With AM05, we obtain for WTiC2 (space group R-3m) (in the ZrWC2 lattice) a density of states within about 0.2 eV of the Fermi level of 0.370 states/eV per atom and a mean Fermi velocity of 5.202 10⁵ m/s.